4H-silicon carbide, Cl incorporated on the C sublattice next to a C-on-Si antisite, 4H polytype, charge 0, spin 1/2, on the hexagonal site of C and the quasi-cubic site of Si, about Cs symmetry, nucleus: Si with 3 C at 1.83 Å, 1 Cl at 2.51 Å and 2 Si at 2.64 to 2.65 Å, with the most spin | DD-PBE0 on HSE06 geometries (remark: the isotropic part lacks core polarization) | isotropic ²⁹Si hyperfine coupling a: -121 MHz | axial ²⁹Si hyperfine coupling b (A∥ = a + 2b): -44.7 MHz